DFT results

Crystal; Symmetry; Functional; Density [g/cc]; Crystal binding energy relative to isolated atoms [eV/atom]
monoclinic Fe4BaS5; C2/m; DFT (r2SCAN); 3.70; 4.46